LiZn2GeO4 [I-42m] by r2SCAN => theoretical density 4.80 g/cm³, decomposition energy (negative if stable) 189 meV atom⁻¹, cohesive energy 4.07 eV atom⁻¹, N(E_F) 0.14 per eV per atom
AuGe3Sr2 [#191] by r2SCAN => net magnetic moment μ 0.00 μ_B/atom